[DFT (r2SCAN)] Li2Pd3O7 in P-3c1: enthalpy of formation = -0.90 eV per atom
[r2SCAN+rVV10] SrSnI₄ in C2/m, No. 12: total magnetic moment per atom = 0.00 μ_B/atom